First-principles data

| compound | case | method | remark | result |
|---|---|---|---|---|
| the aqueous equilibrium [Y(C2H4NO2)(H2O)6]²⁺ ⇌ [Y(C2H4NO2)(OH)(H2O)5]⁺ + H⁺ | ligand, in any protonation state: glycinate | DLPNO-CCSD(T)/CBS//B3LYP-D4 plus ωB97M-V/SMD solvation with no outer waters and a literature proton hydration energy | the same calculation in ωB97M-V/SMD missed its lab check; the method's mean absolute error on like measurements is 4.4 log units | −log₁₀ Ka (T = 25 °C) 9.4 |
| dissociation of [Y(C3H2O4)(H2O)5]⁺ into [Y(C3H2O4)(OH)(H2O)4] and H⁺ in aqueous solution | ligand, in any protonation state: malonate | r2SCAN-D4/SMD//B3LYP-D4 with 12 explicit outer waters | the same calculation in ωB97M-V/SMD missed its lab check; the method's mean absolute error on like measurements is 2.6 log units | −log₁₀ Ka (T = 25 °C) 7.2 |
| dissociation of [Cd(H3SiO4)(H2O)5]⁺ into [Cd(H3SiO4)(OH)(H2O)4] and H⁺ in aqueous solution | ligand, in any protonation state: silicate | ωB97M-V/SMD//B3LYP-D4 with 12 explicit outer waters plus a DLPNO-CCSD(T) correction found without them | the same calculation in ωB97M-V/SMD missed its lab check; the method's mean absolute error on like measurements is 1.9 log units | −log₁₀ Ka (T = 25 °C) 9.9 |
| aqueous equilibrium [Ag(SO4)(H2O)3]⁻ ⇌ [Ag(SO4)(OH)]²⁻ + 2 H2O + H⁺ | ligand, in any protonation state: sulfate | DLPNO-CCSD(T)/CBS//B3LYP-D4 plus ωB97M-V/SMD solvation with no outer waters and a literature proton hydration energy | the same calculation in ωB97M-V/SMD missed its lab check; the method's mean absolute error on like measurements is 4.4 log units; a structure keeps a stray imaginary mode | −log₁₀ Ka (T = 25 °C) 10.6 |
| dissociation of [Co(C2O4)(H2O)4]⁺ into [Co(C2O4)(OH)(H2O)3] and H⁺ in aqueous solution | ligand, in any protonation state: oxalate | LC-ωPBE-D3(BJ)/SMD//B3LYP-D4 with no outer waters and a literature proton hydration energy | the same calculation in ωB97M-V/SMD missed its lab check; the method's mean absolute error on like measurements is 4.1 log units | −log₁₀ Ka (T = 25 °C) 0.8 |
| aqueous hydrolysis step [Ga(C10H12N2O8)]⁻ + H2O → [Ga(C10H12N2O8)(OH)]²⁻ + H⁺ | ligand, in any protonation state: ethylenediaminetetraacetate | ωB97M-V/SMD//B3LYP-D4 with no outer waters and a literature proton hydration energy | this method missed its lab check; the method's mean absolute error on like measurements is 4.1 log units | −log₁₀ Ka (T = 25 °C) 10.9; standard molar Gibbs energy of reaction at 25 °C 62.2 kJ mol⁻¹ |
| the aqueous equilibrium [Bi(C6H5O7)(H2O)4] ⇌ [Bi(C6H4O7)(H2O)3]⁻ + H2O + H⁺ | ligand, in any protonation state: citrate | ωB97M-V/SMD//B3LYP-D4 with 12 explicit outer waters | this method missed its lab check; the method's mean absolute error on like measurements is 1.6 log units | −log₁₀ Ka (T = 25 °C) 4.5; standard molar Gibbs energy of reaction at 25 °C 25.7 kJ mol⁻¹ |
| aqueous equilibrium [Ce(C5H7O2)(H2O)6]³⁺ + H2O ⇌ [Ce(C5H7O2)(OH)(H2O)6]²⁺ + H⁺ | ligand, in any protonation state: acetylacetonate | r2SCAN-D4/SMD//B3LYP-D4 with no outer waters and a literature proton hydration energy | the same calculation in ωB97M-V/SMD missed its lab check; the method's mean absolute error on like measurements is 4.0 log units | −log₁₀ Ka (T = 25 °C) -1.1 |
| the aqueous equilibrium [As(C2H3O2)(OH)2] ⇌ [AsO(C2H3O2)(OH)]⁻ + H⁺ | ligand, in any protonation state: acetate | ωB97M-V/SMD//B3LYP-D4 with 12 explicit outer waters plus a DLPNO-CCSD(T) correction found without them | the same calculation in ωB97M-V/SMD missed its lab check; the method's mean absolute error on like measurements is 1.9 log units | −log₁₀ Ka (T = 25 °C) 7.9 |
| dissociation of [Sn(C2H9N2)(OH)(H2O)2]²⁺ into [Sn(C2H8N2)(OH)]⁺, H⁺ and 2 H2O in water | ligand, in any protonation state: ethylenediamine | PBE0-D3(BJ)/SMD//B3LYP-D4 with 12 explicit outer waters | the same calculation in ωB97M-V/SMD missed its lab check; the method's mean absolute error on like measurements is 2.2 log units | −log₁₀ Ka (T = 25 °C) 3.1 |
| ionization of [WO2(C2H4O2)2(OH)2] in water to its conjugate base [WO2(C2H3O2)2(OH)(H2O)]⁻ and H⁺ | ligand, in any protonation state: acetate | ωB97M-V/SMD//B3LYP-D4 with 12 explicit outer waters plus a DLPNO-CCSD(T) correction found without them | the same calculation in ωB97M-V/SMD missed its lab check; the method's mean absolute error on like measurements is 1.9 log units | −log₁₀ Ka (T = 25 °C) -1.2 |
| aqueous protolytic equilibrium [Au(NO3)(H2O)3]²⁺ ⇄ [Au(NO3)(OH)(H2O)2]⁺ + H⁺ | ligand, in any protonation state: nitrate | DLPNO-CCSD(T)/CBS//B3LYP-D4 plus ωB97M-V/SMD solvation with no outer waters and a literature proton hydration energy | the same calculation in ωB97M-V/SMD missed its lab check; the method's mean absolute error on like measurements is 4.4 log units | −log₁₀ Ka (T = 25 °C) -15.3 |
| dissociation of [Sn(C5H7O2)(H2O)2]⁺ into [Sn(C5H7O2)(OH)(H2O)] and H⁺ in aqueous solution | ligand, in any protonation state: acetylacetonate | ωB97M-V/SMD//B3LYP-D4 with 12 explicit outer waters plus a DLPNO-CCSD(T) correction found without them | the same calculation in ωB97M-V/SMD missed its lab check; the method's mean absolute error on like measurements is 1.9 log units | −log₁₀ Ka (T = 25 °C) 2.4 |
| ionization of [Au(C2HO4)(H2O)] in water to its conjugate base [Au(C2O4)(H2O)]⁻ and H⁺ | ligand, in any protonation state: oxalate | ωB97M-V/C-PCM//B3LYP-D4 with no outer waters and a literature proton hydration energy | the same calculation in ωB97M-V/SMD missed its lab check | −log₁₀ Ka (T = 25 °C) 4.8 |
| aqueous protolytic equilibrium [ScCl(H2O)5]²⁺ ⇄ [ScCl(OH)(H2O)4]⁺ + H⁺ | - | ωB97M-V/SMD//B3LYP-D4 with 12 explicit outer waters | this method missed its lab check; the method's mean absolute error on like measurements is 1.6 log units | −log₁₀ Ka (T = 25 °C) 3.6; standard molar Gibbs energy of reaction at 25 °C 20.7 kJ mol⁻¹ |
| dissociation of [Cr(SO4)(H2O)5]⁺ into [Cr(SO4)(OH)(H2O)4] and H⁺ in aqueous solution | ligand, in any protonation state: sulfate | ωB97M-V/SMD//B3LYP-D4 with 12 explicit outer waters | this method missed its lab check; the method's mean absolute error on like measurements is 1.6 log units; a structure keeps a stray imaginary mode | −log₁₀ Ka (T = 25 °C) 6.2; standard molar Gibbs energy of reaction at 25 °C 35.3 kJ mol⁻¹ |
| dissociation of [Ru(C2H3O2)2(H2O)4]⁺ into [Ru(C2H3O2)2(OH)(H2O)3] and H⁺ in aqueous solution | ligand, in any protonation state: acetate | ωB97M-V/SMD//B3LYP-D4 with 12 explicit outer waters | this method missed its lab check; the method's mean absolute error on like measurements is 1.6 log units | −log₁₀ Ka (T = 25 °C) 3.4; standard molar Gibbs energy of reaction at 25 °C 19.5 kJ mol⁻¹ |
| the aqueous equilibrium [MoOF(OH)3(H2O)]⁻ ⇌ [MoOF(OH)4]²⁻ + H⁺ | - | ωB97M-V/C-PCM//B3LYP-D4 with no outer waters and a literature proton hydration energy | the same calculation in ωB97M-V/SMD missed its lab check | −log₁₀ Ka (T = 25 °C) 17.4 |
| the aqueous equilibrium [Zr(C2H3O2)2(OH)2(H2O)] ⇌ [Zr(C2H3O2)2(OH)3]⁻ + H⁺ | ligand, in any protonation state: acetate | r2SCAN-D4/SMD//B3LYP-D4 with no outer waters and a literature proton hydration energy | the same calculation in ωB97M-V/SMD missed its lab check; the method's mean absolute error on like measurements is 4.0 log units | −log₁₀ Ka (T = 25 °C) 5.8 |
| ionization of [Cu(CH2N5)2(H2O)3] in water to its conjugate base [Cu(CH2N5)2(OH)(H2O)2]⁻ and H⁺ | ligand, in any protonation state: 5-aminotetrazolate | LC-ωPBE-D3(BJ)/SMD//B3LYP-D4 with no outer waters and a literature proton hydration energy | the same calculation in ωB97M-V/SMD missed its lab check; the method's mean absolute error on like measurements is 4.1 log units | −log₁₀ Ka (T = 25 °C) 9.5 |
| aqueous-phase conversion of [TaOF2(OH)2(H2O)]⁻ to [TaOF2(OH)3]²⁻ with release of H⁺ | - | ωB97M-V/SMD//B3LYP-D4 with 12 explicit outer waters | this method missed its lab check; the method's mean absolute error on like measurements is 1.6 log units | −log₁₀ Ka (T = 25 °C) 8.6; standard molar Gibbs energy of reaction at 25 °C 49.1 kJ mol⁻¹ |
| aqueous protolytic equilibrium [Ni(C3H4N2)2(H2O)4]²⁺ ⇄ [Ni(C3H4N2)2(OH)(H2O)3]⁺ + H⁺ | ligand, in any protonation state: imidazole | ωB97M-V/SMD//B3LYP-D4 with 12 explicit outer waters | this method missed its lab check; the method's mean absolute error on like measurements is 1.6 log units | −log₁₀ Ka (T = 25 °C) 9.4; standard molar Gibbs energy of reaction at 25 °C 53.6 kJ mol⁻¹ |